Calculated properties

* YCoO3 (Pnma): PET-MAD corrected by r²SCAN+U difference between the largest and smallest axial thermal expansion coefficients over 300–1200 K from molecular dynamics with a DFT-corrected potential 12.0 ppm/°C, mean linear thermal expansion coefficient from 300 to 1200 K by molecular dynamics with a DFT-corrected potential 9.5 ppm/°C, magnitude of the mean linear thermal expansion coefficient from 300 to 1200 K 9.5 ppm/°C